Computed values

* adsorbate-free Pt(111), one impact of a neutral 14.3 eV Xe atom, incidence angle 45° from the surface normal, impact parameters 1.08 and 1.87 Å to two top-layer Pt atoms, slab at 0 K, at peak force on the projectile: RPBE on r2SCAN geometries (remark: not checked against measurements; one trajectory, not a mean) potential energy referenced to the undisturbed surface and a distant projectile 7.11 eV
* adsorbate-free W(100), one impact of a neutral 25 eV He atom, incident along the normal, on a line that passes 1.41 Å from W at the top and 1.74 Å from W at the top, slab at 0 K, at the moment of the greatest force on the projectile: r2SCAN+rVV10 on r2SCAN geometries (remark: not checked against measurements; one trajectory, not a mean) potential energy referenced to the undisturbed surface and a distant projectile 20.11 eV
* (2×1)-reconstructed silicon (100) surface with one bromine atom bonded to each dimer atom, one impact of a neutral 50 eV Ar atom, incident at 75° from the normal, on a line that passes 1.68 Å from Br 2.1 Å above the top and 0.29 Å from Br 2.1 Å above the top, slab at 0 K, at the moment of the greatest force on the projectile: PBEsol on r2SCAN geometries (remark: not checked against measurements; one trajectory, not a mean) potential energy referenced to the undisturbed surface and a distant projectile 4.20 eV